α-cristobalite SiO2(101) with 4.9 single silanols per nm², Cl atom (in C2H5Cl2HfO2; bonded to Hf; one of 2 alike) of the adsorbed product of the step O-HfCl3* + glycol → O-HfCl2(OCH2CH2OH)* + HCl (earlier: HfCl4 binds at O-H and loses Cl as HCl), coverage 0.61 per nm²
functional: r2SCAN on r2SCAN+rVV10 geometries
remark: the product may have lower forms
Q_Bader of Cl (ground state): -0.65 e
q_Bader(Cl) with the core hole (hole charge included): 0.09 e
ΔN_Bader of the adsorbate (core-hole state minus ground state, overestimates charge transfer): 0.14
difference between the highest and lowest initial-state Cl 2p3/2 shifts of like atoms: 0.25 eV

H-terminated Si(100)-(2×1) (one H per dimer atom), Cl atom (bonded to Si of the surface) of reacted PCl3 (split into Cl2P (on Si) and Cl (on Si)), coverage 0.85 per nm²
functional: r2SCAN on r2SCAN+rVV10 geometries
remark: other products may be lower
Q_Bader of Cl (ground state): -0.76 e
q_Bader(Cl) with the core hole (hole charge included): -0.02 e
ΔN_Bader of the adsorbate (core-hole state minus ground state, overestimates charge transfer): 0.19

am-Al₂O₃ with a surface OH concentration of 7.2 per nm², Cl atom (bonded to Si; accepting 2 H bonds from O) of intact adsorbed SiH3Cl, coverage 0.90 per nm²
functional: r2SCAN on r2SCAN+rVV10 geometries
remark: one small patch, and a learned potential made the glass; the surface is metastable, as it has a lower form; a bond of the surface opens
Q_Bader of Cl (ground state): -0.77 e
q_Bader(Cl) with the core hole (hole charge included): 0.01 e
ΔN_Bader of the adsorbate (core-hole state minus ground state, overestimates charge transfer): 0.14

bare Mo(110), Cl atom (in Cl4Ta; bonded to Ta, and to 2 Mo of the surface; one of 2 alike) of the adsorbed product of the step TaCl5 → TaCl4* + Cl*, coverage 0.89 per nm²
functional: r2SCAN on r2SCAN+rVV10 geometries
remark: the product may have lower forms
Q_Bader of Cl (ground state): -0.65 e
q_Bader(Cl) with the core hole (hole charge included): -0.10 e
ΔN_Bader of the adsorbate (core-hole state minus ground state, overestimates charge transfer): 0.64
difference between the highest and lowest initial-state Cl 2p3/2 shifts of like atoms: 0.11 eV

clean RuAl(110), Cl atom (bonded to B) of intact adsorbed BCl3, coverage 1.00 per nm²
functional: r2SCAN on r2SCAN+rVV10 geometries
remark: at best metastable, as a reacted form is lower; a charge-transfer final state, so the main line may lie higher
q_Bader(Cl) with the core hole (hole charge included): -0.08 e
ΔN_Bader of the adsorbate (core-hole state minus ground state, overestimates charge transfer): 0.83

clean monoclinic HfO₂(1̄11) surface, Cl atom (bonded to Hf, and to Hf of the surface; one of 2 alike) of intact adsorbed HfCl4, coverage 0.76 per nm²
functional: r2SCAN on r2SCAN+rVV10 geometries
remark: partly dissociated, with a bond stretched by over 18%
Q_Bader of Cl (ground state): -0.68 e
q_Bader(Cl) with the core hole (hole charge included): 0.04 e
ΔN_Bader of the adsorbate (core-hole state minus ground state, overestimates charge transfer): 0.22
difference between the highest and lowest initial-state Cl 2p3/2 shifts of like atoms: 0.33 eV